DFT results

Within MACE-MPA-0 (machine-learned potential), Ga2ZnMgBa (space group F222, no. 22) is found to have a transverse speed of sound in a polycrystal of 2.136 km/s and an elastic Debye temperature of 242.9 K. Within r²SCAN, cubic perovskite CdCsF3 (remark: doubtful) is found to have a hole mass (harmonic mean over directions) of 1.084 m_e.